OsSi2 (P4/mmm); LDA; theoretical band gap: 0.00 eV; vs measured: OsSi2 (β-FeSi2 type, orthorhombic, Cmce): band gap 1.4 eV (300 K, indirect)